Crystal	Symmetry	Method	Mean local plus induced spin moment per Co atom [Bohr magnetons]
Y2CoGe	Amm2	DFT-r2SCAN	0.90